1. FeAuSb4 (No. 10), biaxial ε_∥ = -3%, (001) plane: r2SCAN lattice constant a 5.217 Å, lattice constant b 3.798 Å, lattice constant c 6.632 Å, density 9.350 g/cm³, mean distance to the nearest neighbour 2.515 Å, shortest distance from Fe to its first shell of neighbours 2.449 Å
2. NaLi2Y3S6 (No. 12): PET-OMat-S (machine-learned potential) bulk modulus 46 GPa
3. PtCo3Ge2 (No. 187): PET-OMat-S (machine-learned potential) lowest optical phonon at the zone centre (negative if imaginary) -32.42 cm⁻¹
4. Ir2As5O12 (No. 12): MS1 density of states within about 0.4 eV of the Fermi level 0.339 states/eV per atom, spin polarisation near the Fermi level -0.94 %, largest spin moment on one atom 0.344 μB